Calculated properties

ωB97M-V/C-PCM//B3LYP-D4 with no outer waters gives the complex formation equilibrium [In(H₂O)₆]³⁺ + C₃H₅NO₂S²⁻ ⇄ [In(C₃H₅NO₂S)(H₂O)₄]⁺ + 2 H₂O in aqueous medium (ligand, in any protonation state: L-cysteinate) (remark: the same calculation in ωB97M-V/SMD missed its lab check) a log₁₀ K_bind (25 °C) of 47.9.
LC-ωPBE-D3(BJ)/SMD//B3LYP-D4 with no outer waters gives the ligand-exchange equilibrium [Y(H₂O)₈]³⁺ + C₆H₄O₂²⁻ ⇄ [Y(C₆H₄O₂)(H₂O)₇]⁺ + H₂O in aqueous medium (ligand, in any protonation state: catecholate) (remark: the same calculation in ωB97M-V/SMD missed its lab check; the method's mean absolute error on like measurements is 8.8 log units) a log₁₀ K_bind (25 °C) of 23.2.
ωB97M-V/SMD//B3LYP-D4 with 12 explicit outer waters plus a DLPNO-CCSD(T) correction found without them predicts that the aqueous equilibrium [Ga(H2O)6]³⁺ + HO2⁻ ⇌ [Ga(HO2)(H2O)5]²⁺ + H2O (ligand, in any protonation state: peroxide) (remark: the same calculation in ωB97M-V/SMD missed its lab check; the method's mean absolute error on like measurements is 2.3 log units) has a log₁₀ K_bind (25 °C) of 10.2.
PBE0-D3(BJ)/SMD//B3LYP-D4 with no outer waters gives C₂H₄NO₂⁻ binding to [Ga(H₂O)₆]³⁺ in water to give [Ga(C₂H₄NO₂)(H₂O)₄]²⁺ with release of 2 H₂O (ligand, in any protonation state: glycinate) (remark: the same calculation in ωB97M-V/SMD missed its lab check; the method's mean absolute error on like measurements is 8.8 log units) a log₁₀ K_bind (25 °C) of 22.8.
ωB97M-V/SMD//B3LYP-D4 with no outer waters gives [Ga(C₂H₈N₂)(H₂O)₄]3+ + C₂H₈N₂ = [Ga(C₂H₈N₂)₂(H₂O)₂]3+ + 2 H₂O (aqueous) (ligand, in any protonation state: ethylenediamine) (remark: this method missed its lab check; the method's mean absolute error on like measurements is 8.1 log units) a log₁₀ K_bind (25 °C) of 16.0 and a Δ_rG° at 25 °C of -91.6 kJ mol⁻¹.
ωB97M-V/SMD//B3LYP-D4 with no outer waters gives Ni(NO₃)₂(H₂O)₄(aq) + NO₃⁻ = Ni(NO₃)₃(H₂O)₃⁻ + H₂O (ligand, in any protonation state: nitrate) (remark: this method missed its lab check; the method's mean absolute error on like measurements is 8.1 log units) a log₁₀ K_bind (25 °C) of -0.3 and a Δ_rG° at 25 °C of 2.0 kJ mol⁻¹.
PBE0-D3(BJ)/SMD//B3LYP-D4 with 12 explicit outer waters gives the aqueous complexation reaction [Pt(NH₃)(H₂O)₃]2+ + NH₃ = [Pt(NH₃)₂(H₂O)₂]2+ + H₂O (remark: the same calculation in ωB97M-V/SMD missed its lab check; the method's mean absolute error on like measurements is 2.2 log units) a log₁₀ K_bind (25 °C) of 11.7.
ωB97M-V/SMD//B3LYP-D4 with 12 explicit outer waters gives [Al(H₂O)₆]³⁺(aq) + C₆H₅O⁻(aq) ⇌ [Al(C₆H₅O)(H₂O)₅]²⁺(aq) + H₂O (ligand, in any protonation state: phenolate) (remark: this method missed its lab check; the method's mean absolute error on like measurements is 1.8 log units) a log₁₀ K_bind (25 °C) of 4.1 and a Δ_rG° at 25 °C of -23.4 kJ mol⁻¹.
PBE0-D3(BJ)/SMD//B3LYP-D4 with 12 explicit outer waters predicts that the binding of C₈H₄O₄²⁻ to [Ni(H₂O)₆]²⁺ yielding [Ni(C₈H₄O₄)(H₂O)₅] + H₂O in aqueous solution (ligand, in any protonation state: phthalate) (remark: the same calculation in ωB97M-V/SMD missed its lab check; the method's mean absolute error on like measurements is 2.2 log units) has a log₁₀ K_bind (25 °C) of 8.2.
ωB97M-V/SMD//B3LYP-D4 with 12 explicit outer waters plus a DLPNO-CCSD(T) correction found without them gives the aqueous complexation reaction [Zn(H₂O)₆]2+ + C₃H₃NS = [Zn(C₃H₃NS)(H₂O)₅]2+ + H₂O (ligand, in any protonation state: thiazole) (remark: the same calculation in ωB97M-V/SMD missed its lab check; the method's mean absolute error on like measurements is 2.3 log units) a log₁₀ K_bind (25 °C) of 3.8.
ωB97M-V/C-PCM//B3LYP-D4 with no outer waters gives the aqueous equilibrium [V(H2O)6]³⁺ + F⁻ ⇌ [VF(H2O)5]²⁺ + H2O (remark: the same calculation in ωB97M-V/SMD missed its lab check) a log₁₀ K_bind (25 °C) of 31.7.
ωB97M-V/C-PCM//B3LYP-D4 with no outer waters predicts that the solution-phase equilibrium H₃SiO₄⁻ + [Ga(H₃SiO₄)(H₂O)₅]²⁺ ⇌ [Ga(H₃SiO₄)₂(H₂O)₄]⁺ + H₂O (solvent: water) (ligand, in any protonation state: silicate) (remark: the same calculation in ωB97M-V/SMD missed its lab check) has a log₁₀ K_bind (25 °C) of 26.8.